At the HSE level, Li on Ga's site next to Ti on Ga's site in β-Ga2O3 in C2/m (in its lowest form at each charge) (remark: the supercell may bias an open shell's anisotropy; not checked against measurements) shows a (+1/0) charge transition level above the VBM at -1.5% hydrostatic volume change of 0.989 eV, a (+1/0) charge transition level above the VBM at +1.5% hydrostatic volume change of 1.050 eV, an ε(+1/0) − E_VBM at -2% biaxial (001) strain of 0.914 eV, an ε(+1/0) − E_VBM at +2% biaxial (001) strain of 1.058 eV, a thermodynamic transition level ε(+1/0) relative to the valence band maximum, uniaxial stress along [100] giving -1% strain of 0.984 eV and a thermodynamic transition level ε(+1/0) relative to the valence band maximum, uniaxial stress along [100] giving +1% strain of 1.057 eV.

According to HSE, a Mg_{Ga}-Cd_{Ga} pair in gallium phosphide GaP (ground-state structure at each charge state q) (remark: the pair may not be bound; not checked against measurements) has a (-1/-2) charge transition level above the VBM at -1.5% hydrostatic volume change of 0.498 eV, a (-1/-2) charge transition level above the VBM at +1.5% hydrostatic volume change of 0.490 eV, a (-1/-2) transition level above the valence band maximum under -2% biaxial (001) in-plane strain, for the lowest-energy orientation of 0.500 eV, a (-1/-2) transition level above the valence band maximum under +2% biaxial (001) in-plane strain, for the lowest-energy orientation of 0.397 eV, a thermodynamic transition level (-1/-2) relative to the valence band maximum, uniaxial stress along [110] giving -1% strain, energetically preferred orientation of 0.495 eV and a thermodynamic transition level (-1/-2) relative to the valence band maximum, uniaxial stress along [110] giving +1% strain, energetically preferred orientation of 0.475 eV.

According to HSE, a S_{N}-O_{N} pair in aluminum nitride AlN (ground-state structure at each charge state q) (remark: the pair may not be bound; its two charges lie on unlike sites or axes; not checked against measurements) has a (+2/0) charge transition level above the VBM at -1.5% hydrostatic volume change of 4.361 eV, a (+2/0) charge transition level above the VBM at +1.5% hydrostatic volume change of 4.254 eV, an ε(+2/0) − E_VBM at -2% biaxial (001) strain of 4.504 eV, an ε(+2/0) − E_VBM at +2% biaxial (001) strain of 4.079 eV, a thermodynamic transition level (+2/0) relative to the valence band maximum, uniaxial stress along [100] giving -1% strain, energetically preferred orientation of 4.327 eV and a thermodynamic transition level (+2/0) relative to the valence band maximum, uniaxial stress along [100] giving +1% strain, energetically preferred orientation of 4.238 eV.

According to HSE, a V_{Sb}-V_{Ga} pair in gallium antimonide GaSb (ground-state structure at each charge state q) (remark: not checked against measurements) has a (0/-2) charge transition level above the VBM at -1.5% hydrostatic volume change of 0.354 eV, a (0/-2) charge transition level above the VBM at +1.5% hydrostatic volume change of 0.536 eV, a (0/-2) transition level above the valence band maximum under -2% biaxial (001) in-plane strain, for the lowest-energy orientation of 0.144 eV, a thermodynamic transition level (0/-2) relative to the valence band maximum, uniaxial stress along [110] giving -1% strain, energetically preferred orientation of 0.312 eV and a thermodynamic transition level (0/-2) relative to the valence band maximum, uniaxial stress along [110] giving +1% strain, energetically preferred orientation of 0.443 eV.